Simulation summary

The (010) facet of Cs2K2OsO4 (space group C2/m, #12) (film 12.8 angstroms in thickness) was studied in r²SCAN+D3(BJ) (remark: doubtful: it includes the strain energy of another functional's geometry), where its γ_surf equals 0.58 J/m².
Within SevenNet-l3i5 (machine-learned potential), the (010) facet of Bi2InO4F (space group C2/m, #12) (film 3.4 angstroms in thickness) is found to have a γ_surf of 0.44 J/m².
Within hybrid DFT (HSE06), the (110) surface of Cu2SiS3 (space group Cmc21) (16.3 Å film) is found to have a γ_surf of 0.39 J/m².
The (100) surface of SrIr2SnSb (space group P4/nmm) (8.8 Å film) was studied in DFT (PBEsol), where its γ_surf equals 1.00 J/m².
Within PET-OMat-S (machine-learned potential), the (0001) surface of Fe7Ni2 (space group P-3m1) (7.3 Å film) is found to have a γ_surf of 2.66 J/m².
Within hybrid DFT (HSE06), the (001) facet of Pb3Sn2SeTe4 (space group I4/mmm, #139) (film 15.8 angstroms in thickness) is found to have a γ_surf of 0.19 J/m².
Within EAM (force field), the (010) surface of PdAuAg4 (space group C2/m) (8.1 Å film) is found to have a γ_surf of 1.09 J/m².
Within r²SCAN+D4, the (010) surface of BeZnS2 (space group Cm) (7.2 Å film) is found to have a γ_surf of 0.69 J/m².